{"compound": "monoclinic HfZr2TaSe8", "space_group": "No. 10", "system": "Va_Se⁰ (site 2 of 4), 24-atom host supercell", "method": "optB88-vdW", "near-Fermi-level density of states (DOS, window half-width ≈ 0.4 eV) [states/eV per atom]": 0.381}
{"compound": "Hf4SnC2Se", "space_group": "P-6m2", "system": "S substituting for Se, 1 in 4", "method": "MS0", "near-Fermi-level density of states (DOS, window half-width ≈ 0.4 eV) [states/eV per atom]": 0.284}